Formula & Space group & measured & Functional & Remark & Formation energy from the elements [eV/atom] \\
\hline
tetragonal Mo$_4$Al & I4/m & - & DFT (r2SCAN) & - & -0.13 \\
orthorhombic Rb$_2$LiSb & Cmcm & - & DFT-LDA & - & -0.51 \\
NaCl-type sodium bromide & - & formation enthalpy -361 kJ/mol (cubic, 298 K) & DFT (PBEsol) & - & -1.68 \\
Ba3Zn2Sb4 & C2/m & - & PBEsol+D3(BJ) & doubtful: it includes the strain energy of another functional's geometry & -0.73 \\
orthorhombic VPd$_2$Zn & Fmmm & - & MACE-MPA-0 (machine-learned potential) & - & -0.32 \\
orthorhombic LaNiB$_2$ & Amm2 & - & PET-OMat-S (machine-learned potential) & - & -0.24 \\
rhombohedral Sc$_4$Au$_3$ & R-3m & - & DFT-LDA & doubtful: it includes the strain energy of another functional's geometry & -0.65 \\
orthorhombic Nb$_2$CN & Pmmn & - & r2SCAN+SOC & - & -0.93 \\